Compound, Space group, System, Method, Result
In3Ga7Sn2, P2/m, -, DFT (r2SCAN), unscreened plasma energy of free electrons 7.28 eV; least unscreened plasma energy over polarisations 6.95 eV; lowest plasmon 12.81 eV; plasmonic quality −ε1/ε2 at 633 nm 1.4; sunlight absorbed by an opaque piece 15 %; daylight through a 10 nm film 13 %
tetragonal MnNiRuZn, "P4mm, tetragonal", -, DFT (r2SCAN), mean Bader basin volume (Mn) 10.2 Å³; mean Bader basin volume (Ni) 12.7 Å³; mean Bader basin volume (Ru) 16.3 Å³; mean Bader basin volume (Zn) 11.3 Å³
tetragonal CaNiAgGe2, "I-4m2, tetragonal", -, DFT (r2SCAN), "electrons per atom (filled shells, Ni 3d) 8.9; band centre from the Fermi level (filled shells, Ni 3d) -1.60 eV; electrons per atom (filled shells, Ag 4d) 9.7; band centre from the Fermi level (filled shells, Ag 4d) -5.75 eV; electrons per atom (filled shells, Ge 4s) 1.5; band centre from the Fermi level (filled shells, Ge 4s) -8.97 eV"
hexagonal V2Cr3Ge, "P63/mmc, hexagonal", -, DFT (r2SCAN), net moment 0.00 μB per atom
Mg8Pt2In, C2/m, -, DFT (r2SCAN), energy of formation -0.43 eV per atom
rhombohedral PdAlTe2, "R3m, rhombohedral", -, r2SCAN+rVV10, "band centre from the Fermi level (filled shells, Te 5p) -2.89 eV"
orthorhombic Y4PtAl3, "Pmm2, orthorhombic", -, DFT (r2SCAN), nearest neighbours (Al–Al) 2.69 Å; nearest neighbours (Pt–Al) 2.71 Å; nearest neighbours (Y–Al) 3.02 Å; nearest neighbours (Y–Pt) 3.02 Å
orthorhombic Sc6MnRu5, "Immm, orthorhombic", -, DFT (r2SCAN), energy of formation -0.54 eV per atom
rhombohedral Sc4C2Bi, "R-3m, rhombohedral", -, DFT (r2SCAN), "electrons per atom (filled shells, Sc 3d) 1.7; electrons per atom (filled shells, C 2p) 3.5; band centre from the Fermi level (filled shells, C 2p) -2.40 eV; electrons per atom (filled shells, Bi 6s) 1.8; band centre from the Fermi level (filled shells, Bi 6s) -11.50 eV; electrons per atom (filled shells, Bi 6p) 3.6"
Sr7Ru6O21, R3, 99Ru Mössbauer spectrum, DFT (r2SCAN), mean isomer shift against Ru metal -0.09 mm/s
monoclinic ScTa3Mn8, "Cm, monoclinic", -, DFT (r2SCAN), elastic constant (C44) 95.4 GPa; elastic constant (C55) 83.4 GPa; elastic constant (C66) 94.9 GPa; elastic constant (C15) 7.1 GPa; elastic constant (C25) 4.3 GPa; elastic constant (C35) 0.2 GPa
hexagonal Y3FeAl3Sn2, "P-62m, hexagonal", -, DFT (r2SCAN), mean field temperature 832 K; Curie Weiss temperature -1030 K; magnon bandwidth 197 meV; fastest magnon speed 130 km/s; slowest magnon speed 12 km/s